the reaction Ru(C2H5)Cp(CO)2* + O* → Ru(C2H5)(CO)2* + cyclo[CH(O)CHCHCHCH]* on Ru(10-15) precovered with 5.9 O per nm² (1.69 nm² cell) was studied in harmonic transition-state theory on optB88-vdW//rev-vdW-DF2 (remark: the same calculation in rev-vdW-DF2 missed its lab check on clean surfaces' barriers; the layer rearranges into a higher form than its reference, and a lower one may exist; the barrier may be far too high, as the path may not begin at the reactant's lowest pose; the search may have missed a lower arrangement of the layer; a lower path, on which other bonds change too, may exist; the barrier may be too low, as DFT didn't follow the whole path; a lower path may have been missed; DFT didn't follow the whole path; may be too fast, as any rise to the separated fragments isn't counted), where its log10 of the forward rate constant in s⁻¹ (200 °C, per site at unit coverages) equals -11.7, its log10 of the forward rate constant in s⁻¹ (300 °C, per site at unit coverages) equals -7.3 and its log10 of the forward rate constant in s⁻¹ (400 °C, per site at unit coverages) equals -4.3. the step Ir(1,5-COD)(Cp)* + O* ⟶ Ir(cyclo[CCH2CH2CHCHCH2CH2CH])(Cp)* + OH* on the (211) surface of Ir (cod: 1,5-cyclooctadiene) was studied in harmonic transition-state theory on r2SCAN+rVV10//rev-vdW-DF2 (remark: the same calculation in rev-vdW-DF2 missed its lab check on barriers; an adsorbate's ring lies on the surface, and has nearly left its metal; the barrier may be far too high, as the path may not begin at the reactant's lowest pose), where its log10 of the forward rate constant in s⁻¹ (200 °C, per site at unit coverages) equals -13.4, its log10 of the forward rate constant in s⁻¹ (300 °C, per site at unit coverages) equals -8.8 and its log10 of the forward rate constant in s⁻¹ (400 °C, per site at unit coverages) equals -5.6. Within harmonic transition-state theory on r2SCAN+rVV10//rev-vdW-DF2, the ethylcyclopentadienyl elimination step Al(N(CH3)2)(EtCp)* ⟶ Al(N(CH3)2)* + EtCp* on a NiAl(110) slab with mixed Al/Ni termination (remark: the same calculation in rev-vdW-DF2 missed its lab check on barriers; no saddle was found on the path) is found to have a log10 of the forward rate constant in s⁻¹ (200 °C) of 4.9, a log10 of the forward rate constant in s⁻¹ (300 °C) of 6.6, a log10 of the forward rate constant in s⁻¹ (400 °C) of 7.9 and a log10 of the backward rate constant in s⁻¹ (300 °C, per site at unit coverages) of 10.1. Within harmonic transition-state theory on rev-vdW-DF2, Rh(CH2CHCH2)(CO)2* → Rh(CH2CHCH)(CO)2* + H* on Rh(111) precovered with 6.0 NH/nm² (1.01 nm² cell) (remark: this method missed its lab check on clean surfaces' barriers; the layer rearranges into a higher form than its reference, and a lower one may exist; may be too fast, as any rise to the separated fragments isn't counted) is found to have a log10 of the forward rate constant in s⁻¹ (200 °C) of 4.3, a log10 of the forward rate constant in s⁻¹ (300 °C) of 5.8, a log10 of the forward rate constant in s⁻¹ (400 °C) of 6.8 and a log10 of the reaction probability per collision from the gas (300 °C, if the layer doesn't block it) of 0.0. the surface reaction MoOCl3_ads → MoOCl2_ads + Cl_ads on Mo(110) with 10.7 × 10¹⁴ cm⁻² of preadsorbed O (1.12 nm² cell) was studied in harmonic transition-state theory on optB88-vdW//rev-vdW-DF2 (remark: the same calculation in rev-vdW-DF2 missed its lab check on clean surfaces' barriers; the layer rearranges into a higher form than its reference, and a lower one may exist; an adsorbed state may be short-lived; it may split as it lands; a ligand has nearly left the adsorbed molecule; the layer has a lower arrangement that the search missed; may be too fast, as any rise to the separated fragments isn't counted), where its log10 of the forward rate constant in s⁻¹ (200 °C) equals 9.3, its log10 of the forward rate constant in s⁻¹ (300 °C) equals 10.0 and its log10 of the forward rate constant in s⁻¹ (400 °C) equals 10.4. the dissociation of adsorbed Pt(cod) into adsorbed Pt and adsorbed cod on platinum(111) (cod: 1,5-cyclooctadiene) was studied in harmonic transition-state theory on rev-vdW-DF2 (remark: this method missed its lab check on barriers; a much lower path may exist; DFT didn't follow the whole path), where its log10 of the forward rate constant in s⁻¹ (200 °C) equals -10.5, its log10 of the forward rate constant in s⁻¹ (300 °C) equals -6.7, its log10 of the forward rate constant in s⁻¹ (400 °C) equals -3.9 and its log10 of the backward rate constant in s⁻¹ (300 °C, per site at unit coverages) equals 3.9. Within harmonic transition-state theory on optB88-vdW//rev-vdW-DF2, the SiHCl2–H bond-breaking step SiH2Cl2* → SiHCl2* + H* on Si-terminated NbSi2(10-12) with 7.8 CH3O nm⁻² preadsorbed (1.53 nm² cell) (remark: the same calculation in rev-vdW-DF2 missed its lab check on clean surfaces' barriers; the surface itself rearranges; an adsorbed state may be short-lived; it may split as it lands; the saddle has no imaginary mode on a rigid slab; the layer rearranges into a higher form than its reference, and a lower one may exist) is found to have a log10 of the forward rate constant in s⁻¹ (200 °C) of -5.7, a log10 of the forward rate constant in s⁻¹ (300 °C) of -2.9 and a log10 of the forward rate constant in s⁻¹ (400 °C) of -1.0.